Q: What does DFT (PBEsol) give for Rb3ReO4 (Imm2) (remark: doubtful)?
A: The reciprocal of the direction-averaged inverse hole effective mass is 3.231 m0.

Q: What does DFT (r2SCAN) give for FeLa2LiO6 (R-3, No. 148) (under uniaxial strain of +1.5% in the [0001] direction) (remark: not the ground state; doubtful)?
A: The reciprocal of the direction-averaged inverse hole effective mass is 2.726 m0.

Q: What does mTASK give for TaLiTe2 (P6_3/mmc, No. 194)?
A: The reciprocal of the direction-averaged inverse hole effective mass is 0.763 m0.

Q: What does AM05 give for zinc-blende CdSe (F-43m) (+1.6% biaxial strain in the (110) plane)?
A: The reciprocal of the direction-averaged inverse hole effective mass is 0.145 m0, the E_strained − E_unstrained is 3.464 meV/atom and the average in-plane stress (tensile positive) is 1.246 GPa.
Measurements on unstrained CdSe (P63mc) find a hole mass of 0.6 m_e (density-of-states).

Q: What does DFT (r2SCAN) give for Na2LaYS4 (I-4m2) (remark: doubtful)?
A: The reciprocal of the direction-averaged inverse hole effective mass is 0.883 m0.

Task: estimate the HSE06+D3 result for ScGa2B3N6 (P-62m, No. 189) (lattice parameters set to Ga2AlB3N6 values) (remark: doubtful).
Answer: reciprocal of the direction-averaged inverse hole effective mass 0.961 m0

Q: What does WC give for Zr2SnSrO6 (R3, No. 146) (at 4 GPa)?
A: The reciprocal of the direction-averaged inverse hole effective mass is 2.511 m0.

Q: What does rSCAN give for Cd2Mg2CsAs3 (P4mm, No. 99)?
A: The reciprocal of the direction-averaged inverse hole effective mass is 0.435 m0.

Task: estimate the DFT (PBEsol) result for ordered TaPtAl0.5In0.5 (P-4m2, No. 115) (remark: doubtful).
Answer: reciprocal of the direction-averaged inverse hole effective mass 0.194 m0

Q: What does DFT (r2SCAN) give for BiInRbH (P3m1, No. 156)?
A: The reciprocal of the direction-averaged inverse hole effective mass is 0.077 m0.

Q: What does DFT (PBEsol) give for InAl2P3 (C2/m) (remark: doubtful)?
A: The reciprocal of the direction-averaged inverse hole effective mass is 0.330 m0.

Q: What does DFT (r2SCAN) give for Tl3TeO3F3 (R3, No. 146)?
A: The reciprocal of the direction-averaged inverse hole effective mass is 4.118 m0 and the median optical transition energy is 7.014 eV.